Relaxed structures from a DFT study of F on O's site next to Sc on Mg's site in MgO (Fm-3m)

They can include metastable forms and reference structures, such as a clean host or a free molecule. Learned potentials proposed many of the starting structures, and made any amorphous part.

A periodic cell (FMg79O79Sc, charge +2), relaxed in HSE06:
160
Lattice="4.2019 8.4039 -8.4039 8.4039 8.4039 4.2019 8.4039 -8.4039 4.2019" pbc="T T T"
O 6.279 6.284 -6.302
Mg 4.201 6.426 -6.303
Mg 6.31 8.421 -6.302
O 8.404 8.403 -6.299
O 8.41 12.605 -6.295
O 8.399 2.103 -4.209
Mg 10.511 2.102 -4.2
O 6.271 4.195 -4.233
Mg 8.423 4.204 -4.192
O 10.508 4.201 -4.203
O 4.2 6.284 -4.225
Mg 6.303 6.311 -4.199
O 8.4 6.3 -4.206
Mg 10.504 6.292 -4.207
O 6.298 8.401 -4.204
Mg 8.394 8.401 -4.207
O 10.515 8.412 -4.191
O 8.406 10.507 -4.195
Mg 10.468 10.504 -4.238
O 12.605 10.528 -4.171
O 10.535 12.599 -4.172
O 12.606 14.688 -4.179
Mg 4.2 4.236 -4.072
Mg 6.304 -0.002 -2.093
O 8.402 -0.001 -2.106
Mg 10.496 0.017 -2.102
O 12.605 0.022 -2.101
O 2.107 2.103 -2.105
Mg 4.199 2.094 -2.063
O 6.294 2.103 -2.106
Mg 8.409 2.101 -2.097
O 10.501 2.103 -2.104
Mg 12.605 2.109 -2.101
O 14.709 2.103 -2.098
O 4.2 4.199 -2.08
Mg 6.31 4.204 -2.083
O 8.396 4.201 -2.109
Mg 10.505 4.196 -2.102
O 12.605 4.198 -2.101
Mg 14.705 4.196 -2.1
O 6.295 6.298 -2.107
Mg 8.392 6.294 -2.103
O 10.505 6.301 -2.104
Mg 12.605 6.263 -2.101
O 14.704 6.3 -2.098
Mg 10.447 8.35 -2.102
Mg 14.762 8.35 -2.1
O 8.401 8.408 -2.104
O 12.605 8.399 -2.101
O 16.808 8.408 -2.098
Sc 12.605 10.387 -2.101
Mg 8.364 10.498 -2.103
O 10.535 10.528 -2.102
O 14.675 10.528 -2.101
Mg 10.374 12.639 -2.102
F 12.605 12.618 -2.101
Mg 14.835 12.639 -2.1
Mg 6.302 -2.1 0
O 8.408 -2.105 -0.007
Mg 10.501 -2.093 0.001
O 2.098 -0.002 0.004
Mg 4.2 -0.002 0.005
O 6.302 0 0
Mg 8.403 -0.002 -0.006
O 10.506 -0.002 -0.004
Mg 12.604 0.017 0.008
Mg 2.098 2.102 0.007
O 4.202 2.099 0.007
Mg 6.302 2.099 0
O 8.402 2.099 -0.007
Mg 10.506 2.102 -0.007
O 12.602 2.103 0.003
Mg 14.699 2.102 -0.002
Mg 4.2 4.202 0.011
O 6.302 4.201 0
Mg 8.404 4.202 -0.011
O 10.502 4.201 -0.004
Mg 12.604 4.196 -0.001
O 14.702 4.201 0.001
Mg 16.787 4.204 -0.011
Mg 6.302 6.304 0
O 8.403 6.306 -0.007
Mg 10.499 6.292 0
O 12.602 6.3 -0.001
Mg 14.706 6.292 0.005
O 16.81 6.3 0.004
Mg 18.906 6.311 -0.003
Mg 8.394 8.401 0.002
O 10.515 8.412 -0.012
O 14.694 8.412 -0.011
Mg 16.815 8.401 0.005
O 18.912 8.401 0.002
Mg 10.467 10.504 0.036
O 12.604 10.528 -0.031
Mg 14.742 10.504 0.036
O 10.534 12.599 -0.031
Mg 12.604 8.35 0.056
O 4.222 -4.205 2.102
Mg 6.313 -4.201 2.102
O 8.411 -4.203 2.094
Mg 10.493 -4.2 2.121
Mg 4.22 -2.086 2.101
O 6.308 -2.098 2.101
Mg 8.405 -2.11 2.09
O 10.508 -2.104 2.098
Mg 12.604 -2.086 2.12
Mg 6.3 -0.002 2.092
O 8.406 0.004 2.099
Mg 10.508 -0.003 2.092
O 12.6 -0.001 2.102
Mg 14.7 -0.002 2.1
Mg 4.195 2.101 2.096
O 6.31 2.103 2.106
Mg 8.404 2.094 2.062
O 10.496 2.103 2.104
Mg 12.609 2.101 2.095
O 14.699 2.099 2.102
Mg 6.294 4.204 2.082
O 8.404 4.199 2.08
Mg 10.514 4.204 2.081
O 12.597 4.201 2.108
Mg 14.695 4.202 2.1
O 16.786 4.199 2.1
O 6.309 6.298 2.106
Mg 8.403 6.318 2.082
O 10.5 6.3 2.104
Mg 12.603 6.294 2.111
O 14.699 6.306 2.1
Mg 16.787 6.318 2.1
O 18.931 6.284 2.1
O 8.407 8.403 2.1
Mg 10.499 8.401 2.109
O 12.602 8.408 2.102
Mg 8.404 -0.054 4.145
Mg 8.403 4.235 4.072
Mg 8.403 -8.387 4.194
O 8.406 -6.301 4.199
Mg 8.404 -4.208 4.203
O 10.505 -4.202 4.206
O 8.406 -2.103 4.203
Mg 10.509 -2.112 4.202
O 12.604 -2.098 4.208
O 10.493 0.008 4.213
Mg 12.613 -0.002 4.2
O 14.706 0 4.202
Mg 10.54 2.1 4.166
O 12.6 2.103 4.21
Mg 14.706 2.099 4.202
O 16.812 2.103 4.194
O 10.473 4.195 4.233
Mg 12.623 4.204 4.193
O 14.706 4.201 4.202
Mg 16.788 4.204 4.21
Mg 10.506 6.311 4.2
O 12.599 6.298 4.209
Mg 12.615 -2.11 6.304
Mg 14.711 -0.002 6.303
Mg 12.643 2.094 6.304
O 14.713 2.099 6.302
Mg 16.802 2.101 6.308

A periodic cell (FMg79O79Sc, charge +1, net moment 1 μB), relaxed in HSE06:
160
Lattice="4.2019 8.4039 -8.4039 8.4039 8.4039 4.2019 8.4039 -8.4039 4.2019" pbc="T T T"
Mg 4.201 6.288 -6.292
O 6.299 6.305 -6.31
Mg 6.317 8.404 -6.269
Sc 12.605 0 -4.178
O 8.406 2.103 -4.208
Mg 10.49 2.139 -4.2
Mg 4.202 4.2 -4.199
O 6.303 4.202 -4.201
Mg 8.398 4.209 -4.203
O 10.496 4.216 -4.206
Mg 12.604 4.242 -4.189
O 4.202 6.294 -4.192
Mg 6.299 6.301 -4.2
O 8.399 6.304 -4.206
Mg 10.5 6.31 -4.204
O 12.603 6.312 -4.199
O 6.307 8.404 -4.194
Mg 8.404 8.404 -4.205
O 10.502 8.404 -4.203
O 8.399 10.504 -4.206
Mg 10.5 10.498 -4.204
O 12.603 10.496 -4.199
O 10.496 12.592 -4.206
Mg 12.604 12.566 -4.19
Mg 6.311 0 -2.101
O 8.408 0 -2.106
Mg 10.488 0 -2.066
O 2.075 2.078 -2.098
Mg 4.219 2.113 -2.101
O 6.307 2.103 -2.102
Mg 8.403 2.102 -2.102
O 10.508 2.099 -2.107
Mg 12.604 2.116 -2.089
O 14.703 2.099 -2.108
O 4.2 4.199 -2.098
Mg 6.304 4.203 -2.102
O 8.405 4.204 -2.1
Mg 10.506 4.208 -2.099
O 12.603 4.215 -2.091
Mg 14.703 4.207 -2.098
O 6.307 6.304 -2.096
Mg 8.403 6.293 -2.114
O 10.499 6.309 -2.097
Mg 12.604 6.307 -2.096
O 14.703 6.304 -2.099
Mg 16.791 6.292 -2.102
O 8.404 8.404 -2.118
Mg 10.514 8.404 -2.113
O 12.602 8.404 -2.096
Mg 14.699 8.404 -2.104
O 16.784 8.404 -2.106
Mg 8.403 10.515 -2.114
O 10.499 10.499 -2.097
Mg 12.604 10.501 -2.096
O 14.703 10.504 -2.099
Mg 16.791 10.516 -2.102
Mg 10.506 12.6 -2.099
O 12.603 12.593 -2.091
Mg 14.703 12.601 -2.098
O 12.605 0 -2.017
Mg 8.405 8.404 -0.112
O 10.501 -4.204 0.004
Mg 6.306 -2.099 -0.002
O 8.405 -2.096 -0.006
Mg 10.507 -2.1 0.004
O 2.119 0 -0.033
Mg 4.224 0 0.008
O 6.304 0 -0.002
Mg 8.401 0 0.003
O 10.499 0 0.009
Mg 12.603 0 0.021
Mg 2.115 2.138 0.002
O 4.2 2.103 -0.005
Mg 6.306 2.099 -0.002
O 8.405 2.096 -0.006
Mg 10.507 2.1 0.004
O 12.606 2.111 0.01
Mg 14.703 2.104 0.002
Mg 4.206 4.208 0
O 6.306 4.204 0.003
Mg 8.404 4.184 -0.012
O 10.501 4.205 0.004
Mg 12.606 4.205 0.003
O 14.707 4.203 0.001
Mg 16.802 4.196 -0.001
Mg 6.304 6.299 -0.004
O 8.404 6.317 0.018
Mg 10.504 6.299 -0.003
O 12.601 6.309 0.008
Mg 14.706 6.301 0
O 16.81 6.302 -0.006
Mg 18.894 6.266 0.002
O 10.489 8.404 0.016
Mg 12.623 8.404 -0.011
O 14.708 8.404 -0.001
Mg 16.787 8.404 0.006
O 18.889 8.404 -0.034
Mg 10.504 10.509 -0.003
O 12.601 10.499 0.008
Mg 14.706 10.508 0
F 8.403 8.403 1.967
Mg 6.294 -4.179 2.099
O 8.403 -4.166 2.091
Mg 10.513 -4.179 2.1
Mg 4.201 -2.1 2.1
O 6.298 -2.094 2.097
Mg 8.403 -2.087 2.098
O 10.508 -2.095 2.103
Mg 12.607 -2.102 2.102
O 4.196 0 2.097
Mg 6.303 0 2.101
O 8.401 0 2.101
Mg 10.501 0 2.101
O 12.609 0 2.106
Mg 14.699 0 2.09
Mg 4.201 2.101 2.1
O 6.298 2.095 2.097
Mg 8.403 2.087 2.098
O 10.508 2.096 2.103
Mg 12.607 2.103 2.102
O 14.711 2.1 2.106
O 4.203 4.205 2.099
Mg 6.294 4.179 2.099
O 8.403 4.167 2.091
Mg 10.513 4.18 2.1
O 12.604 4.206 2.104
Mg 14.708 4.202 2.1
O 16.809 4.201 2.102
Mg 8.404 6.175 2.102
O 6.328 6.326 2.103
O 10.479 6.326 2.104
Mg 12.622 6.292 2.101
O 14.711 6.301 2.1
Mg 16.807 6.302 2.1
O 18.911 6.306 2.095
Mg 10.631 8.404 2.075
O 12.63 8.404 2.098
O 8.403 -6.202 4.19
O 10.512 -4.188 4.199
Mg 10.504 -2.094 4.202
O 12.613 -2.095 4.207
Mg 8.402 0 4.201
O 10.502 0 4.201
Mg 12.59 0 4.187
O 14.723 0 4.216
Mg 10.504 2.095 4.202
O 12.613 2.096 4.207
Mg 14.708 2.105 4.198
O 16.808 2.087 4.22
O 10.512 4.188 4.199
Mg 12.61 4.196 4.202
O 14.71 4.2 4.205
Mg 16.808 4.22 4.19
O 8.403 6.203 4.19
Mg 10.519 6.266 4.204
O 12.604 6.302 4.197
Mg 14.581 0 6.275
O 14.732 2.078 6.305
Mg 16.807 2.23 6.304
O 12.607 4.2 6.301

A periodic cell (FMg79O79Sc, net moment 2 μB), relaxed in HSE06:
160
Lattice="4.2019 8.4039 -8.4039 8.4039 8.4039 4.2019 8.4039 -8.4039 4.2019" pbc="T T T"
O 6.345 6.336 -6.304
Mg 4.217 6.397 -6.319
Mg 6.32 8.414 -6.304
O 8.407 2.103 -4.196
Mg 10.503 2.1 -4.196
O 12.599 2.1 -4.195
O 6.31 4.205 -4.203
Mg 8.42 4.204 -4.185
O 10.504 4.202 -4.191
Mg 12.598 4.204 -4.193
O 4.201 6.284 -4.221
Mg 6.304 6.3 -4.205
O 8.409 6.303 -4.201
Mg 10.509 6.307 -4.198
O 12.606 6.304 -4.2
O 6.297 8.403 -4.204
Mg 8.403 8.404 -4.199
O 10.508 8.408 -4.205
Mg 12.604 8.411 -4.193
O 8.392 10.506 -4.211
Mg 10.489 10.509 -4.205
O 10.506 12.61 -4.212
Mg 4.164 4.17 -4.106
F 12.966 12.889 -2.459
Mg 6.302 -0.001 -2.098
O 8.407 -0.003 -2.101
Mg 10.498 0.003 -2.102
O 12.607 0.014 -2.104
O 2.082 2.095 -2.075
Mg 4.194 2.077 -2.062
O 6.309 2.101 -2.089
Mg 8.405 2.099 -2.097
O 10.504 2.1 -2.099
Mg 12.605 2.103 -2.102
O 14.706 2.102 -2.103
O 4.193 4.2 -2.076
Mg 6.303 4.2 -2.093
O 8.403 4.2 -2.097
Mg 10.506 4.203 -2.097
O 12.606 4.201 -2.099
Mg 14.706 4.204 -2.102
O 6.291 6.294 -2.103
Mg 8.396 6.3 -2.102
O 10.497 6.295 -2.099
Mg 12.605 6.298 -2.098
O 14.71 6.302 -2.1
Mg 16.805 6.306 -2.101
Mg 6.294 8.393 -2.103
O 8.375 8.38 -2.103
Mg 10.489 8.385 -2.096
O 12.596 8.351 -2.089
Mg 14.7 8.41 -2.096
O 16.808 8.403 -2.099
O 10.38 10.431 -2.087
Mg 8.365 10.481 -2.098
O 14.767 10.537 -2.117
Sc 12.567 10.616 -2.062
Mg 10.409 12.574 -2.067
Mg 14.856 12.631 -2.105
Mg 6.306 -2.095 0
O 8.397 -2.095 -0.001
Mg 10.5 -2.114 0.003
O 2.102 0.001 0.002
Mg 4.206 -0.005 0.005
O 6.308 0.004 0.003
Mg 8.405 -0.004 -0.001
O 10.508 -0.007 -0.005
Mg 12.605 0.003 0.004
Mg 2.094 2.099 0.007
O 4.2 2.099 0.008
Mg 6.305 2.1 0.001
O 8.408 2.099 -0.004
Mg 10.51 2.099 -0.006
O 12.608 2.099 -0.006
Mg 14.704 2.1 -0.006
Mg 4.195 4.203 0.004
O 6.299 4.202 -0.003
Mg 8.405 4.205 -0.01
O 10.51 4.201 -0.007
Mg 12.613 4.203 -0.005
O 14.709 4.202 -0.006
Mg 16.8 4.202 -0.008
Mg 6.297 6.302 -0.003
O 8.398 6.302 -0.006
Mg 10.504 6.303 -0.002
O 12.608 6.295 0.006
Mg 14.707 6.304 -0.002
O 16.809 6.301 0.001
Mg 18.91 6.3 -0.004
Mg 8.395 8.401 -0.003
O 10.491 8.392 0.011
Mg 12.602 8.386 0.016
O 14.712 8.406 0
Mg 16.807 8.403 0
O 18.906 8.403 0.003
Mg 10.467 10.5 0.036
Mg 14.709 10.508 0.018
O 10.427 -4.196 0.076
O 12.591 10.432 0.124
O 4.244 -4.192 2.103
Mg 6.307 -4.197 2.11
O 8.381 -4.2 2.125
Mg 10.476 -4.202 2.13
Mg 4.227 -2.078 2.102
O 6.309 -2.093 2.104
Mg 8.403 -2.096 2.107
O 10.503 -2.094 2.111
Mg 12.599 -2.101 2.108
O 4.214 0.011 2.103
Mg 6.31 0.007 2.103
O 8.408 0.002 2.099
Mg 10.503 -0.002 2.1
O 12.603 -0.006 2.097
Mg 4.202 2.102 2.099
O 6.305 2.107 2.097
Mg 8.41 2.094 2.076
O 10.516 2.099 2.083
Mg 12.614 2.098 2.092
O 14.7 2.095 2.096
Mg 6.29 4.205 2.082
O 8.407 4.212 2.058
Mg 10.532 4.206 2.076
O 12.624 4.201 2.085
Mg 14.707 4.203 2.094
O 16.784 4.201 2.102
O 6.299 6.302 2.094
Mg 8.404 6.324 2.077
O 10.508 6.303 2.093
Mg 12.611 6.302 2.102
O 14.71 6.305 2.099
Mg 16.801 6.306 2.1
O 18.926 6.284 2.098
O 8.397 8.409 2.095
Mg 10.504 8.4 2.105
O 12.607 8.382 2.126
O 8.423 2.133 4.141
Mg 8.41 4.227 4.053
O 10.56 4.204 4.148
O 10.498 -4.201 4.21
Mg 10.5 -2.095 4.209
O 12.6 -2.099 4.204
O 10.503 0.011 4.206
Mg 12.604 -0.001 4.204
O 14.698 -0.005 4.202
Mg 10.534 2.113 4.174
O 12.62 2.098 4.194
Mg 14.703 2.095 4.204
O 16.78 2.095 4.216
Mg 12.63 4.205 4.179
O 14.707 4.203 4.202
Mg 16.78 4.202 4.225
O 8.404 6.335 4.161
Mg 10.516 6.304 4.192
O 12.619 6.304 4.203
O 12.603 -4.201 6.299
Mg 14.704 -0.004 6.303
Mg 12.629 2.092 6.304
O 14.703 2.098 6.31
Mg 16.795 2.1 6.312
Mg 16.807 0.01 8.387

A periodic cell (FMg79O79Sc, charge +2), relaxed in DD-r2SCAN (33.3% exact exchange):
160
Lattice="4.1658 8.3316 -8.3316 8.3316 8.3316 4.1658 8.3316 -8.3316 4.1658" pbc="T T T"
O 6.225 6.231 -6.247
Mg 4.165 6.369 -6.248
Mg 6.256 8.35 -6.248
O 8.332 8.332 -6.244
O 8.338 12.498 -6.24
O 8.328 2.087 -4.172
Mg 10.421 2.086 -4.163
O 6.217 4.161 -4.196
Mg 8.351 4.17 -4.155
O 10.418 4.167 -4.167
Mg 12.498 4.162 -4.164
O 4.164 6.231 -4.188
O 8.328 6.247 -4.169
Mg 10.414 6.24 -4.17
Mg 6.25 6.259 -4.162
O 6.244 8.331 -4.168
Mg 8.322 8.331 -4.17
O 10.425 8.342 -4.155
O 8.334 10.419 -4.159
Mg 10.376 10.415 -4.203
O 12.497 10.44 -4.14
O 10.445 12.493 -4.135
O 12.498 14.563 -4.143
Mg 4.164 4.202 -4.037
Mg 6.25 -0.001 -2.074
O 8.33 0 -2.087
Mg 10.406 0.018 -2.083
O 12.497 0.023 -2.082
O 2.089 2.087 -2.085
O 6.241 2.087 -2.087
Mg 8.337 2.084 -2.078
O 10.411 2.086 -2.085
Mg 12.497 2.092 -2.082
O 14.582 2.086 -2.08
O 4.164 4.166 -2.061
Mg 6.256 4.17 -2.064
O 8.324 4.166 -2.09
Mg 10.415 4.162 -2.083
O 12.497 4.164 -2.082
Mg 14.579 4.162 -2.082
O 6.241 6.246 -2.088
Mg 8.321 6.242 -2.084
O 10.415 6.248 -2.085
Mg 12.497 6.212 -2.082
O 14.579 6.248 -2.08
O 8.329 8.337 -2.085
Mg 10.358 8.28 -2.083
O 12.497 8.325 -2.082
Mg 14.635 8.28 -2.081
O 16.664 8.337 -2.08
Sc 12.497 10.307 -2.082
Mg 8.293 10.41 -2.084
O 10.439 10.44 -2.083
O 14.554 10.44 -2.082
Mg 10.286 12.533 -2.083
F 12.497 12.514 -2.082
Mg 14.708 12.533 -2.082
Mg 4.164 2.078 -2.045
Mg 6.248 -2.08 0
O 8.337 -2.086 -0.006
Mg 10.411 -2.073 0.002
O 2.08 -0.001 0.005
Mg 4.165 0 0.006
O 6.248 0.001 0
Mg 8.331 0 -0.005
O 10.416 -0.001 -0.004
Mg 12.496 0.018 0.008
Mg 2.08 2.086 0.007
O 4.166 2.082 0.007
Mg 6.248 2.083 0
O 8.33 2.082 -0.006
Mg 10.416 2.086 -0.007
O 12.494 2.086 0.003
Mg 14.573 2.086 -0.002
Mg 4.164 4.168 0.011
O 6.248 4.167 0
Mg 8.332 4.168 -0.01
O 10.412 4.167 -0.003
Mg 12.496 4.162 0
O 14.576 4.167 0.002
Mg 16.643 4.17 -0.01
Mg 10.409 6.24 0.001
O 12.494 6.248 0
Mg 14.58 6.24 0.005
O 16.666 6.247 0.004
Mg 6.248 6.251 0
O 8.332 6.254 -0.006
Mg 18.743 6.259 -0.003
Mg 8.322 8.331 0.002
O 10.424 8.342 -0.011
O 14.568 8.342 -0.01
Mg 16.671 8.331 0.005
O 18.75 8.331 0.003
Mg 10.376 10.415 0.038
O 12.496 10.44 -0.025
Mg 14.617 10.415 0.038
O 10.444 12.493 -0.03
Mg 12.496 8.28 0.056
Mg 8.332 2.078 2.046
O 4.186 -4.166 2.084
Mg 6.259 -4.164 2.084
O 8.339 -4.165 2.076
Mg 10.404 -4.162 2.103
Mg 4.184 -2.067 2.084
O 6.255 -2.078 2.084
Mg 8.333 -2.09 2.073
O 10.418 -2.084 2.08
Mg 12.496 -2.067 2.102
Mg 6.246 -0.001 2.075
O 8.334 0.005 2.082
Mg 10.418 -0.001 2.075
O 12.492 0 2.084
Mg 14.574 0 2.083
Mg 4.159 2.084 2.079
O 6.255 2.087 2.088
O 10.407 2.087 2.086
Mg 12.501 2.084 2.077
O 14.573 2.082 2.084
Mg 6.24 4.17 2.065
O 8.332 4.166 2.062
Mg 10.424 4.17 2.064
O 12.489 4.166 2.09
Mg 14.569 4.168 2.082
O 16.641 4.166 2.082
O 6.255 6.246 2.089
O 10.41 6.247 2.086
Mg 12.495 6.242 2.093
O 18.768 6.231 2.082
Mg 8.331 6.265 2.064
O 14.573 6.254 2.083
Mg 16.643 6.265 2.083
O 8.335 8.332 2.083
Mg 10.409 8.331 2.092
O 12.494 8.337 2.085
Mg 8.332 4.202 4.038
Mg 8.332 -0.052 4.111
Mg 10.451 2.084 4.129
Mg 8.332 -8.313 4.159
O 8.334 -6.245 4.163
O 10.415 -4.165 4.17
O 8.334 -2.084 4.167
Mg 10.418 -2.092 4.166
O 12.496 -2.078 4.173
O 10.403 0.01 4.178
Mg 12.505 -0.001 4.164
O 14.58 0.001 4.166
O 12.493 2.087 4.174
Mg 14.58 2.083 4.166
O 16.667 2.087 4.159
O 10.383 4.161 4.197
Mg 12.515 4.17 4.158
O 14.58 4.167 4.166
Mg 16.644 4.17 4.174
O 12.491 6.246 4.173
Mg 10.417 6.259 4.164
Mg 14.585 0 6.249
O 14.586 2.082 6.248
Mg 12.507 -2.09 6.251
Mg 12.534 2.078 6.251
Mg 16.658 2.084 6.255

A periodic cell (FMg79O79Sc, charge +1, net moment 1 μB), relaxed in DD-r2SCAN (33.3% exact exchange):
160
Lattice="4.1658 8.3316 -8.3316 8.3316 8.3316 4.1658 8.3316 -8.3316 4.1658" pbc="T T T"
O 6.244 6.251 -6.256
Mg 4.164 6.233 -6.237
Mg 6.263 8.332 -6.215
O 8.332 2.085 -4.172
Mg 10.398 2.12 -4.164
Mg 4.165 4.163 -4.163
O 6.248 4.166 -4.165
Mg 8.325 4.172 -4.167
O 10.406 4.18 -4.17
Mg 12.496 4.206 -4.154
O 4.165 6.239 -4.156
Mg 6.245 6.247 -4.164
O 8.326 6.25 -4.17
Mg 10.409 6.256 -4.168
O 12.494 6.258 -4.163
O 6.253 8.332 -4.157
Mg 8.332 8.332 -4.169
O 10.411 8.332 -4.167
O 8.326 10.413 -4.17
Mg 10.409 10.407 -4.168
O 12.494 10.405 -4.163
O 10.406 12.483 -4.17
Mg 12.496 12.457 -4.154
Sc 12.497 0 -4.147
Mg 6.257 0 -2.083
O 8.334 0 -2.088
O 2.056 2.059 -2.08
Mg 4.182 2.094 -2.083
O 6.253 2.085 -2.084
Mg 8.33 2.084 -2.085
O 10.417 2.081 -2.09
Mg 12.496 2.098 -2.071
O 14.576 2.081 -2.09
O 4.164 4.162 -2.08
Mg 6.25 4.166 -2.084
O 8.333 4.168 -2.082
Mg 10.415 4.172 -2.081
O 12.495 4.179 -2.074
Mg 14.576 4.171 -2.081
Mg 8.331 6.239 -2.095
O 14.576 6.25 -2.081
Mg 16.647 6.238 -2.084
O 6.252 6.25 -2.078
O 10.409 6.254 -2.079
Mg 12.495 6.253 -2.078
O 8.332 8.332 -2.099
Mg 10.423 8.332 -2.095
O 12.493 8.332 -2.078
Mg 14.572 8.332 -2.086
O 16.639 8.332 -2.089
Mg 8.331 10.424 -2.095
O 10.409 10.409 -2.079
Mg 12.495 10.411 -2.078
O 14.576 10.413 -2.081
Mg 16.647 10.425 -2.084
Mg 10.415 12.492 -2.081
O 12.495 12.485 -2.074
Mg 14.576 12.492 -2.081
Mg 10.397 0 -2.049
O 12.496 0 -1.997
Mg 8.332 8.332 -0.108
O 10.411 -4.169 0.004
Mg 6.252 -2.081 -0.002
O 8.333 -2.078 -0.006
Mg 10.416 -2.082 0.004
O 2.109 0 -0.033
Mg 4.188 0 0.008
O 6.25 0 -0.002
Mg 8.328 0 0.002
O 10.408 0 0.009
Mg 12.495 0 0.021
Mg 2.099 2.12 0.002
O 4.165 2.085 -0.005
Mg 6.252 2.081 -0.002
O 8.333 2.078 -0.006
Mg 10.416 2.082 0.004
O 12.497 2.092 0.01
Mg 14.576 2.085 0.002
Mg 8.332 4.148 -0.012
Mg 4.17 4.172 0
O 6.252 4.168 0.003
O 10.411 4.169 0.004
Mg 12.497 4.168 0.002
O 14.58 4.166 0
Mg 16.657 4.159 -0.001
Mg 6.25 6.245 -0.005
Mg 10.414 6.245 -0.004
Mg 14.579 6.246 0
O 16.664 6.246 -0.006
Mg 18.729 6.211 0.002
O 8.332 6.263 0.018
O 12.492 6.254 0.008
O 10.399 8.332 0.015
Mg 12.514 8.332 -0.011
O 14.581 8.332 -0.001
Mg 16.641 8.332 0.005
O 18.719 8.332 -0.033
Mg 10.414 10.419 -0.004
O 12.492 10.409 0.008
Mg 14.579 10.417 0
F 8.331 8.332 1.949
Mg 6.24 -4.144 2.081
O 8.331 -4.131 2.073
Mg 10.422 -4.144 2.082
Mg 4.165 -2.083 2.082
O 6.244 -2.077 2.079
Mg 8.331 -2.069 2.08
O 10.417 -2.078 2.085
Mg 12.499 -2.084 2.084
O 4.161 0 2.08
Mg 6.248 0 2.083
O 8.329 0 2.083
Mg 10.41 0 2.083
O 12.501 0 2.088
Mg 14.573 0 2.073
Mg 4.165 2.083 2.082
O 6.244 2.077 2.079
Mg 8.331 2.069 2.08
O 10.417 2.078 2.085
Mg 12.499 2.084 2.084
O 14.584 2.082 2.088
Mg 6.24 4.144 2.081
O 8.331 4.131 2.073
Mg 10.422 4.144 2.082
O 4.167 4.168 2.08
O 12.495 4.169 2.086
Mg 14.581 4.165 2.082
O 16.664 4.164 2.084
Mg 8.331 6.122 2.082
Mg 12.514 6.238 2.083
O 14.584 6.247 2.082
Mg 16.662 6.248 2.081
O 6.274 6.272 2.085
O 10.388 6.273 2.086
O 18.749 6.251 2.076
Mg 10.538 8.332 2.057
O 12.522 8.332 2.079
O 8.331 -6.147 4.152
O 10.422 -4.152 4.162
Mg 10.414 -2.076 4.166
O 12.504 -2.078 4.17
Mg 8.33 0 4.164
O 10.412 0 4.165
Mg 12.481 0 4.151
O 14.597 0 4.18
Mg 10.414 2.076 4.166
O 12.504 2.078 4.17
Mg 14.581 2.087 4.161
O 16.663 2.069 4.184
O 10.422 4.152 4.162
Mg 12.502 4.16 4.166
O 14.583 4.163 4.168
Mg 16.664 4.183 4.154
O 8.331 6.147 4.152
Mg 10.43 6.212 4.168
O 12.497 6.246 4.161
Mg 14.456 0 6.221
Mg 16.663 2.209 6.248
O 12.499 4.163 6.246
O 14.606 2.059 6.25
